transition-state theory on r²SCAN+rVV10 predicts that the reaction Al-O + NH3 → Al-NH2 + H-O of one molecule with one Al-O bond in a-Al₂SiO₅ (a single typical 1.8 Å bond between the attacked Al (bound to 4 O) and the leaving O (bound to 3 Al, angles to the bond 123° and 127°)) (remark: not checked against measurements; a learned potential made the glass; other bonds change too; includes the molecule's move from another atom, where it may react more easily; the attacked bond doesn't fully break; no tunnelling or back reaction) has a log10 of the prefactor in s⁻¹ (including the zero-point term, 25 °C) of 15.3, a log10 of the prefactor in s⁻¹ (including the zero-point term, 400 °C) of 14.2 and a log10 of the prefactor in s⁻¹ (including the zero-point term, 900 °C) of 13.9.